Computed values

Q: What does DFT (PBEsol) give for the Sr(Ba) defect (10-fold site) in Ba3VO5 (I4/mcm) (1/12 substitution)?
A: The density of states within about 0.4 eV of the Fermi energy is 0.319 states/eV per atom, the spin polarization around the Fermi energy is 79.48 %, the total spin magnetic moment of the cell is 4 μ_B and the maximum atom-resolved spin moment is 0.724 μ_B.

Q: What does DFT (PBEsol) give for NiCu3Al(11-20) (R3m) (6.5-Å-thick slab)?
A: The net spin moment is 0.05 μ_B/atom.

Task: estimate the HISS result for CaNi2Ga2(100) (P4/nmm) (6.2-Å-thick slab).
Answer: density of states within about 0.2 eV of the Fermi energy 0.350 states/eV per atom

Task: estimate the BEEF-vdW result for B19 TiPd (Pmma).
Answer: density of states within about 0.4 eV of the Fermi energy 1.310 states/eV per atom

Q: What does DFT (r2SCAN) give for the neutral In(i) defect in In6NP3As2 (Pm) (simulation box of 24 atoms)?
A: The calculated E_gap (HOMO-LUMO) is 0.000 eV.

Task: estimate the rev-vdW-DF2 result for the neutral V(S) defect (site 3 of 4) in Sn4S4Se3Te (Pm) (24-atom supercell, elemental reference states) (remark: doubtful: it includes the strain energy of another functional's geometry).
Answer: formation energy 1.13 eV

Task: estimate the DFT (PBEsol) result for Ca2Au2Zn(100) (P4/mbm) (11.0-Å-thick slab).
Answer: E_vac − EF 2.89 eV

Q: What does SevenNet-0 (machine-learned potential) give for the neutral V(Sc) defect (site 1 of 4) in Sc9HfAl2 (P4/mmm) (24-atom supercell, elemental reference states)?
A: The formation energy is 1.55 eV.